First-principles data

compound  symmetry  system  method  remark  result
diffusion of the Mo vacancy along the (112)[1-10] symmetric tilt grain boundary in C11b MoSi2  -  -  PBEsol  not checked against measurements  [1$\bar{1}$0] migration barrier 3.35 eV; [11$\bar{1}$] migration barrier 3.71 eV; lowest-direction migration energy relative to bulk -2.28 eV; migration barrier in the easiest direction minus the bulk's, plus the segregation energy -3.29 eV
Fd-3m diamond doped to a level of 5.5×10²¹/cm³ by replacing 3.12% of its C with Sb  -  non-SOC calculation, ordered array of neutral impurities, host at its undoped r2SCAN lattice constants  TASK on r2SCAN geometries  the same calculation in HSE06 missed its lab check  calculated carrier-induced bandgap shift at matched electron density (undoped host, uniform neutralising background) -0.037 eV; optical effective mass of the undoped host with the same number of electrons added in a jellium background 0.435 m_e; unscreened plasma frequency of the undoped host with the same number of electrons in a jellium background 4.19 eV
Si(111), with one Br on each top Si atom  -  etch step F(g) → F (on the site's own Si), with none of the surface's bonds parted (the first reaction of F• near the Si-Si back bond of (*Si)3SiBr), 1.15 nm² cell  HSE06-D3(BJ)//r2SCAN+rVV10  this method missed its lab check on barriers; a barrierless path may exist; another bond may react more easily; its electronic state is in doubt; semilocal DFT tends to lower or remove radicals' barriers; the etchant has already bound at the start; the saddle covers only part of the step; the saddle may be that of another motion  E$_{a}$,rev 0.45 eV
RhSi (rhodium silicide)  Pnma  W$_{i}$ diffusion, short axis b, intermediate axis a, long axis c  RPBE on r2SCAN geometries  not checked against measurements  migration barrier E$_{m}$ (∥ [010]) 0.93 eV; activation energy for migration within the (100) plane 1.26 eV; migration barrier in all three dimensions 1.32 eV; highest saddle-point energy along the W diffusion path relative to bulk W 5.28 eV; energy of the true interstitial relative to the lowest-energy configuration, in which it occupies a host site 0.41 eV; activation energy for migration as a true interstitial, with no stop on a host atom's site 0.52 eV